Simulation summary

compound; symmetry; case; functional; lowest optical phonon at the zone centre (negative if imaginary) [cm⁻¹]
ZrNbV4; F-43m; +1% uniaxial strain along [111]; DFT-PBEsol; 171.8
rhombohedral In2SiO; R-3m; -; DFT-HSE06; 44.88